First-principles data

| formula | symmetry | case | functional | remark | result |
|---|---|---|---|---|---|
| Al diffusion along the coincidence interface of Cu(111) with two sheets of graphene | - | 12:13 coincidence cell, 16.1° rotation, graphene strained -1.5% and -1.5% | rev-vdW-DF2 | the same calculation in r2SCAN missed its lab check; an idealized interface | excess energy of Al on a substitutional site over the most favorable Al configuration there 0.00 eV; energy of the Al–vacancy complex on Cu sites above the most stable Al configuration there 0.84 eV; Al interstitial(cy) energy relative to the Al ground-state configuration there 0.84 eV |
| an intermediate of the gas-phase insertion YCl3 + SiF2 → Y(SiClF2)Cl2 | - | singlet, with both the old and the new bonds, off the path | r2SCAN-D4//ωB97X-D3(BJ) | not checked against measurements | H_rel (298 K, separated reactants as zero) -118.8 kJ/mol |
| p(2×2)-O on Ru(0001) at a quarter monolayer in hcp hollows | - | band of the skeletal bend at N bonded to two C, Ru and Ti (mixed with the Ti-N stretch of N bonded to two C, Ru and Ti; the higher in wavenumber of 2 such; one mode per cell) at the reacting site after the step Ti(NMe2)4 → Ti(NMe2)3* + NMe2*, A_cell = 1.0 nm² | rev-vdW-DF2 | not checked against measurements; the product may have lower forms | integrated IR absorption intensity per cell, polarised along the surface normal 0.1 km/mol |
| C-type Y₂O₃ | - | (V_O–N_O) defect complex, charge +2, spin 1/2, about C1 symmetry, nucleus: Y with 5 O at 2.22 to 2.34 Å and 1 N at 2.39 Å, 2.39 Å from the atom with the most spin | PBEsol on HSE06 geometries | - | Voronoi atomic spin population ρ -0.002 electrons |
| clean β-Ga₂O₃(010) surface | - | surface Ga atom (bonded to 3 O, and to Cl of the adsorbate; 0.2 Å below the adsorbate-free surface's top heavy atom) beside intact adsorbed HfCl4, surface coverage 0.73 nm⁻² | PBEsol ΔSCF on r2SCAN+rVV10 geometries | its lab check passed, but had no case like this; the surface is metastable, as it has a lower form; at best metastable, as a reacted form is lower; a bond of the surface opens | Ga 2p3/2 core-level shift with respect to the substrate line 0.26 eV |
| amorphous Ga-Zn-O with Ga:Zn = 5:1 | - | O atom (bonded to 2 Ga and 1 Zn at 1.81 to 2.00 Å) (the higher in coupling of 2 such), melt-quench model no. 8, without defects | r2SCAN with semicore states | such values missed their lab check; a learned potential made the glass | ¹⁷O quadrupole coupling C_Q (eQV_zz/h) 6.15 MHz |
| clean β-Si₃N₄(0001) surface | - | C atom (bonded to 3 H and C; C-C 1.53 Å; one of 3 alike) of intact adsorbed W(NtBu)2(NMe2)2, surface coverage 0.67 nm⁻² | PBEsol ΔSCF on r2SCAN+rVV10 geometries | its lab check passed, but had no case like this; the surface is metastable, as it has a lower form; partly dissociated, with a bond stretched by over 18% | C 1s binding energy (referenced to the vacuum level of the adsorbate-free surface, calibrated to one measured line) 290.07 eV |
| a shorted capacitor of wurtzite AlN (0001) between Ru(0001) electrodes | - | 8 cation planes thick, hcp Ru strained to fit the film, abrupt single-domain model, with 1 N added for each outermost cation at its top interface, polarized toward the top interface | RPBE on r2SCAN+rVV10 geometries | not checked against measurements; sensitive to the k-mesh in the reference capacitor | electron barrier shift ΔΦe at the upper interface (nonstoichiometric minus stoichiometric) 0.00 eV |
| IrAl | Pm3̄m, #221 | vacancy-assisted Si migration, on the Ir sublattice, in a pair with one Ir vacancy | DFT (r2SCAN) | not checked against measurements; the ideal crystal is unstable in this method; an upper bound; activation energies built on it missed their lab check | migration energy for three-dimensional diffusion 3.94 eV; highest saddle-point energy for solute jumps, relative to the most stable solute–vacancy pair 0.84 eV |
| hydroxyl-terminated MgO(111) with 13.1 bridging OH groups per square nanometer | - | C atom (bonded to 2 H, C and Zn; one of 2 alike) of intact adsorbed ZnEt2, surface coverage 1.09 nm⁻² | HSE06 ΔSCF on r2SCAN+rVV10 geometries | not checked against measurements | CLS of C 1s relative to C bonded to 2 H, C and Zn in diethylzinc vapour -2.72 eV |
| clean hexagonal La₂O₃(0001) | - | C atom (in CHO2; bonded to H and 2 O) of reacted HCOOH (split into CHO2 (on La) and H (on O)), surface coverage 0.83 nm⁻² | r2SCAN on r2SCAN+rVV10 geometries | other products may be lower | ground-state q_Bader(C) 1.68 e |
| Si | - | (Te_Si–Pt_Si) defect complex, charge +1, spin 1/2, about Cs symmetry, nucleus: Si with 4 Si at 2.35 to 2.37 Å, 3.88 Å from the atom with the most spin, mean of 2 alike | DD-PBE0 on HSE06 geometries | the isotropic part lacks core polarization | ²⁹Si isotropic hyperfine coupling constant -31.3 MHz; silicon-29 dipolar hyperfine coupling constant (A∥ − A_iso)/2 -4.83 MHz |
| amorphous Ga-Zn oxide (Ga:Zn = 1:2) | - | O atom (bonded to 1 Ga and 3 Zn; 2.93 Å from the defect) at an O vacancy holding one H (charge +1; as H on metal; the missing O was bonded to 2 Ga and 1 Zn; nearest metals Ga at 2.1 Å, Zn at 2.3 Å, Ga at 2.4 Å, Ga at 3.0 Å and Zn at 3.2 Å) | DFT (r2SCAN) | such values missed their lab check; a learned potential made the glass; includes a lasting rearrangement of the glass | ¹⁷O quadrupole coupling C_Q (eQV_zz/h) -3.01 MHz; EFG asymmetry parameter η 0.82 |
| H_i near the a-Al₂O₃/a-Si₃N₄ interface | - | 4.0 Å inside a-Si₃N₄ from interface 2, N coordination number 1 (q = +1) and 1 (q = -1) | TASK | one site in one model; the H stays a proton, with its electrons on the stack's own atoms; the same calculation in HSE06 missed its lab check | effective U for charge state 0 -5.29 eV |
| As dangling bond (backed by two Ga) with Se in place of the As near the interface of Al2O3 on As-terminated GaAs(001) | - | 0.7 Å deep in GaAs, interface 1, top As-terminated GaAs(001)/Al₂O₃ interface | hybrid DFT (HSE06) | one site in one model | total spin magnetization in charge state +2 0.00 μ_B; minimum bond length at the Se atom (Se–As bond), charge state +2 2.481 Å; partial charge of the selenium atom from intrinsic atomic orbitals, charge state +2 -0.08 e |
| RuAl | Pm3̄m, #221 | atomic O adsorbate on the (110)-oriented surface, (5 4 1̄) stepped surface, unreconstructed, step direction [11̄1], terrace width 10.9 Å, one O every 10.3 Å along the step, O at the step bonding to 1 Al and 1 Ru edge atoms | DFT-PBEsol | not checked against measurements | energy relative to the most stable terrace site -0.04 eV |